First-principles data

| compound | symmetry | case | theory | remark | result |
|---|---|---|---|---|---|
| α-Al2O3(1-102) (initially bare) at a coverage of 8.2 HF/nm² | - | simulation cell with a 1.22 nm² cross-section parallel to the surface | rev-vdW-DF2//r2SCAN+rVV10 | - | change in vacuum level on surface modification, aligned to the potential in the slab interior 2.35 eV |
| (O2)_i in a-GaZnO (Ga:Zn = 2:1) | - | averaged over sites neighbouring voids | HISS | a learned potential made the glass; not checked against measurements, and a related check on crystals missed | (2-/0) transition level below the conduction band 1.34 eV; (1-/0) acceptor level below the conduction band 1.42 eV; (2-/1-) double acceptor level below the conduction band 1.26 eV |
| rutile tin dioxide | #136 | Nb_{Sn}–Ga_{Sn} pair, charge +1, spin 1/2, about Cs symmetry, nucleus: Sn with 6 O at 2.05 to 2.09 Å, 4.85 Å from the atom with the most spin, mean of 2 alike | PBEsol on HSE06 geometries | the isotropic part lacks core polarization | a_iso(¹¹⁹Sn) 21.5 MHz; A_dip(¹¹⁹Sn) (A∥ = A_iso + 2A_dip) -0.17 MHz |
| amorphous Ga-Zn oxide (Ga:Zn = 1:1) | - | Zn atom (with a share of the trapped electrons; neighbours O at 1.93 and 2.16 Å; nearest metal Zn at 2.41 Å; 1.53 Å from the defect) at an O vacancy with one H 2.2 Å away (charge -1; as H on metal; the missing O was bonded to 1 Ga and 3 Zn; the metals nearest to the vacant site are Zn at 1.5 Å, Zn at 1.9 Å, Zn at 2.1 Å, Ga at 2.3 Å and Ga at 3.4 Å) | HSE06 ΔSCF on r2SCAN geometries | not checked against measurements; a learned potential made the glass; the structure isn't a minimum in HSE06; metals trap two of the electrons; without the cell's charged background, about 0.2 eV higher per unit of positive charge | zinc 2p core-level binding energy minus its mean value in the film without defects -0.07 eV |
| wurtzite Zn0.67Mg0.33O containing 16.7 at.% strontium relative to total cations | - | zero external stress, random alloy modelled by one Zn24Mg16Sr8O48 SQS | r2SCAN+rVV10 | - | average effective coordination number of Zn 4.0; mean interatomic distance from Zn to its bonded neighbors 1.986 angstrom; average effective coordination number of Mg 4.0; mean interatomic distance from Mg to its bonded neighbors 1.988 angstrom; average effective coordination number of Sr 4.2; mean interatomic distance from Sr to its bonded neighbors 2.353 angstrom |
| chlorine-on-oxygen substitutional defect in amorphous indium-gallium-zinc oxide (In:Ga:Zn molar ratio of 1:4:1) | - | oxygen site, original nearest neighbors: Ga 1.91 Å, Zn 1.92 Å, In 2.44 Å | DFT-r2SCAN | a learned potential made the glass; not checked against measurements; one site in one model | Fermi level, counted upwards from the conduction band minimum, at which the ion takes two electrons and parts into a neutral O vacancy and a distant ion (charge +1) 0.86 eV |
| hydrogen-terminated Si(001)-2×1 surface | - | neutral Ga atom on Si's site, calculated in a cell of 2.36 square nanometers | r2SCAN+rVV10 | a state is metallic, and so sensitive to the k-mesh | Hirshfeld charge of the Ga atom (in the second atomic layer) -0.01 e; Hirshfeld charge of the Ga atom (in the fourth atomic layer (between the dimer rows)) -0.01 e; Hirshfeld charge of the Ga atom (in the ninth atomic layer) -0.01 e |
| clean monoclinic HfO2(-111) surface | - | surface O atom (bonded to 2 Hf, and to C of the adsorbate; 0.1 Å above the adsorbate-free surface's top heavy atom) beside intact adsorbed hexafluorobutadiene, coverage 0.76 × 10¹⁴ cm⁻² | r2SCAN+rVV10 | at best metastable, as a reacted form is lower | d_min(O–Hf) 2.21 angstrom; maximum O–Hf bond length 2.23 angstrom; O(surface)-C(adsorbate) bond distance 1.35 angstrom |
| TaBr5* → TaBr4* + Br* on the Al-terminated Al3Ta(110) surface with 5.0 C2H5/nm² preadsorbed | - | 1.4 nm² of surface per periodic cell | harmonic transition-state theory on rev-vdW-DF2 | this method missed its lab check on clean surfaces' barriers; the layer rearranges into a higher form than its reference, and a lower one may exist; may be too fast, as any rise to the separated fragments isn't counted | log₁₀ of the forward rate constant kf (s⁻¹) at 200 °C 5.7; log₁₀ of the forward rate constant kf (s⁻¹) at 300 °C 7.0; log₁₀ of the forward rate constant kf (s⁻¹) at 400 °C 7.9; decadic logarithm of the reactive sticking coefficient at 300 °C in the absence of blocking by the layer -6.4 |
| wurtzite GaN | P63mc | Li on Ga's site next to Sc on Ga's site, charge -2, atom: Sc with 4 N at 1.98 to 2.12 Å, part of the defect | DFT-r2SCAN | - | QTAIM atomic charge of Sc in the ground state 1.86 e |
| self-trapped holes (a peroxide at charge +2) in amorphous InGaZnO4 of low density (5.53 g/cm³) | - | Fermi level at the conduction band minimum, against the perfect film | HSE06 (relaxed in HSE06) | a learned potential made the glass; not checked against measurements, and a related check on crystals missed | standard deviation of the site-resolved formation energy at the valence band maximum (q = +2) 0.47 eV |
| a Si dangling bond (backed by three C) near the interface of SiO2 on the polar faces of 4H-SiC | - | 0.8 Å into the 4H-SiC from interface 1, the Si face, (0001), of 4H-SiC against SiO2, total charge 0, reaction: Si-H + H′2 → Si-H′ + HH′ | HISS | one path at one site in one model; an end point may not be fully relaxed; the reactants have a lower arrangement; the same calculation in HSE06 missed its lab check | initial-state energy EIS referenced to the isolated neutral passivated dangling bond and H2(g) 0.16 eV |
| the gas-phase dissociation TaCl4(Me-amd)⁺ → TaCl4⁺ + Me-amd | - | Me-amd: N,N'-dimethylacetamidinato | ωB97M-V//ωB97X-D3(BJ) | not checked against measurements | dissociation energy at 0 K 2.98 eV |
| reaction SiCl4* → SiCl3* + Cl* on Si-terminated PtSi(011) (axes b < a < c) precovered with 5.1 Cl per nm² | - | 1.58 nm² of surface per periodic cell | r2SCAN+rVV10//rev-vdW-DF2 | not checked against measurements; the surface itself rearranges; the layer rearranges into a higher form than its reference, and a lower one may exist | surface reaction energy ΔE, each adsorbate in its own cell 1.33 eV |
| β-phase Si3N4 (10-10) surface with areal densities of 4.5 NH2/nm² and 4.5 NH/nm² | - | band of the antisymmetric N-H stretch of hydrogen-bonded NH2 bonded to Si (6 modes per cell) at the reacting site before the step N-H* + HfCl4 → N-HfCl3* + HCl, cell covering 1.3 square nanometres | r2SCAN+rVV10 | - | d_avg of the bonds involved in the stretching mode 1.015 angstrom; longitudinal Cartesian force constant between the bonded atoms 40.3 eV/Å² |
| beta-Ga2O3 (010) (clean surface) | - | surface Ga atom (bonded to 3 O, and to N of the adsorbate; 0.1 Å below the adsorbate-free surface's top heavy atom) beside the adsorbed product of the step NH3 → NH2* + H* (NH3 dissociates at a bond to H), coverage 0.73 × 10¹⁴ cm⁻² | r2SCAN+rVV10 | the surface is metastable, as it has a lower form; the product may have lower forms | d_min(Ga–O) 1.82 angstrom; maximum Ga–O bond length 1.89 angstrom; Ga(surface)-N(adsorbate) bond distance 1.96 angstrom |